Simulation summary

AgF2H (R-3m), (11-20) surface, 3.7 Å film; HSE06@PBE; EA 3.51 eV
(010)-oriented YLa5As6 surface (C2/m), 12.8 Å film; r2SCAN; EA 3.24 eV
(101)-oriented Sr2SbBr surface (I41/amd), 5.8 Å film; HSE12; EA 1.53 eV
Mg3MnO4 (I4/mmm), (100) surface, 4.3 Å film; BEEF-vdW (remark: not the ground state); EA 2.62 eV
Mo3S2SeTe3 (Cm), ultrathin sheet, 1 layer; r2SCAN+rVV10 (remark: doubtful); EA 4.24 eV
(100)-oriented Ga2InAs2Sb surface (Imm2), 4.2 Å film; r2SCAN; EA 3.70 eV
BaGeAs2 (I-42d), (110) surface, 15.8 Å film; GAM; EA 2.92 eV
(100)-oriented TcCoSr2O6 surface (I4/m), 10.9 Å film; r2SCAN (remark: not the ground state); EA 4.62 eV
(11-20)-oriented HCoO2 surface (R-3m), 11.4 Å film; HISS; EA 3.66 eV
(11-20)-oriented Al2InNAs2 surface (P3m1), 5.8 Å film; LDA; EA 4.77 eV
(100)-oriented gallium monophosphide surface (P42/mnm), 13.3 Å film; MVS; EA 3.89 eV [observed: GaP (F-43m): electron affinity = 3.4 eV ((100) face, cleaned and annealed surface, UV photoemission)]
bismuth diselenide (C2/m), ultrathin sheet, 3 layers; LDA; EA 4.32 eV